Cu$_3$PSe$_4$ (No. 31), Sn substitutional on Se ($\mathrm{Sn_{Se}}$) (site 2 of 3), site fraction 1/16 by r2SCAN+D3(BJ) -> substitution energy 1.72 eV
HgCN$_2$ (No. 14), As substitutional on N ($\mathrm{As_{N}}$) (3-fold site), site fraction 1/16 by rVV10 -> substitution energy 0.29 eV
Pt$_3$Si (No. 62), Sn substitutional on Si ($\mathrm{Sn_{Si}}$), site fraction 1/8 by DFT-PBEsol -> substitution energy 1.34 eV
Nb$_5$TaC$_6$ (No. 164), S substitutional on C ($\mathrm{S_{C}}$) (site 3 of 3), site fraction 1/24 by MACE-MPA-0 (machine-learned potential) -> substitution energy 0.57 eV
Zn$_2$RuZr$_3$ (No. 164), Ni substitutional on Zn ($\mathrm{Ni_{Zn}}$), site fraction 1/12 by DFT-r2SCAN -> substitution energy -0.05 eV
enargite-type Cu$_3$SbS$_4$, Te substitutional on S ($\mathrm{Te_{S}}$) (site 3 of 3), site fraction 1/16 by DFT-r2SCAN -> substitution energy 0.81 eV
γ-Nb$_5$Si$_3$, Sb substitutional on Si ($\mathrm{Sb_{Si}}$), site fraction 1/12 by DFT-HSE06 -> substitution energy 1.30 eV
Cu3Au-type Ir$_3$Ta, Mn substitutional on Ta ($\mathrm{Mn_{Ta}}$), site fraction 1/8 by DFT-r2SCAN (remark: doubtful) -> substitution energy 2.06 eV
GaBa$_3$O$_5$ (No. 140), N substitutional on O ($\mathrm{N_{O}}$) (14-fold site), site fraction 1/20 by r2SCAN+D3(BJ) -> substitution energy 5.14 eV
Sn$_2$PdRh$_3$La$_2$ (No. 156), In substitutional on Sn ($\mathrm{In_{Sn}}$) (next to 3 Pd and 3 Rh), site fraction 1/8 by MACE-MPA-0 (machine-learned potential) -> substitution energy 0.50 eV
Sn5Ge2Si5 (P3m1), P substituting for Si (site 5 of 5), 1 in 15 by DFT (LDA) -> substitution energy 0.36 eV
PtK$_3$H$_5$ (No. 127), Au substitutional on Pt ($\mathrm{Au_{Pt}}$), site fraction 1/4 by SCAN (remark: doubtful: it includes the strain energy of another functional's geometry) -> substitution energy 2.37 eV
Al$_9$Mn$_3$Si (No. 194), Cr substitutional on Mn ($\mathrm{Cr_{Mn}}$), site fraction 1/6 by DFT (LDA) (remark: doubtful: it includes the strain energy of another functional's geometry) -> substitution energy 0.40 eV
Al$_8$Cu$_2$IrRu (No. 89), Ag substitutional on Cu ($\mathrm{Ag_{Cu}}$) (next to 8 Al and 2 Ru), site fraction 1/8 by DFT-PBEsol -> substitution energy 0.87 eV
MoNbTa$_2$S$_8$ (No. 25), Te substitutional on S ($\mathrm{Te_{S}}$) (next to 2 Mo and 1 Ta), site fraction 1/16 by HSE06+D3(BJ) -> substitution energy 1.02 eV
ordered Sn$_{0.5}$Ge$_{0.4375}$Si$_{0.0625}$ (No. 1), Al substitutional on Ge ($\mathrm{Al_{Ge}}$) (site 6 of 7), site fraction 1/14 by DFT-r2SCAN -> substitution energy -0.27 eV